DFT (PBEsol) predicts that HfZr2CN2 (I4mm, No. 107) has an electrical resistivity at 300 K of 13 μΩ·cm.
HISS+SOC gives yavapaiite-type BaGeP2O8 (C2/m) a theoretical bandgap of 7.9 eV.